{"compound": "Sc4Ir3", "space_group": "R-3m", "system": "Nb_Sc (7-fold site), 1 in 16", "method": "GGA-PBEsol", "density of states N(E) averaged over approximately E_F ± 0.4 eV [states/eV per atom]": 0.495}